Calculated properties

formula & space group & theory & remark & top optical phonon [cm⁻¹] \\
\hline
tetragonal BiSi2NbO8 & I-4m2 & MACE-MPA-0 (machine-learned potential) & without LO-TO splitting & 984 \\